DFT results

DFT-LDA gives rhombohedral Re₂CrMn₃ (R3̄m) (remark: doubtful: it includes the strain energy of another functional's geometry) a ΔEf of -0.13 eV per atom.
r2SCAN meta-GGA gives rhombohedral Y₄Al₃N₇ (R3m) a ΔEf of -1.48 eV per atom.
TM gives Au2InBi2 (P21/m) (remark: doubtful: it includes the strain energy of another functional's geometry) a ΔEf of -0.01 eV per atom.
PET-MAD-S 1.6 (machine-learned potential) gives monoclinic YCuSnS₃ (P2₁/m) a ΔEf of -1.24 eV per atom.
AM05 gives tetragonal Fe₄Cd₃Ge (P4/mmm) (remark: doubtful: it includes the strain energy of another functional's geometry) a ΔEf of 0.27 eV per atom.
r2SCAN meta-GGA gives trigonal Li₃AcAs₂ (P3̄m1) a ΔEf of -1.16 eV per atom.
r2SCAN meta-GGA gives cubic TaCo₂Cu (Fm3̄m) a ΔEf of -0.02 eV per atom.
WC gives Sr3CaZr4O12 (P-42m) (remark: doubtful: it includes the strain energy of another functional's geometry) a ΔEf of -3.37 eV per atom.